DFT results

Compound  Symmetry  Functional  Result
Nb$_{2}$Ta$_{4}$Mo$_{3}$  P$\bar{3}$m1  SevenNet-0 (machine-learned potential)  mean atomic volume 17.4 A^3/atom
NbRh$_{2}$Co  Ama2  PET-OMat-S (machine-learned potential)  Voigt–Reuss–Hill shear modulus 102.0 GPa; modulus of elasticity (Hill average) 264.9 GPa; ν$_{H}$ 0.298; longitudinal acoustic velocity (polycrystalline average) 5.792 km/s; v$_{t}$ (polycrystal) 3.106 km/s; θ$_{D}$ from the mean sound velocity 428.0 K